First-principles data

Task: estimate the r2SCAN+rVV10 result for a loss peak (mostly the bend of OH bonded to Hf and Si) in the infrared difference spectrum (after less before, reacting groups only, field normal to the surface, 20 cm-1 line width) of the step O-H* + O-HfBr3* → (O)2HfBr2* + HBr (earlier: HfBr4 binds at O-H and loses Br as HBr) on a-SiO₂ surface at a coverage of 4.1 OH/nm² (slab model with a cell area of 1.5 nm²) (remark: such values missed their lab check in r2SCAN+rVV10; one small patch, and a learned potential made the glass; the product may have lower forms).
Answer: harmonic wavenumber 1205 cm-1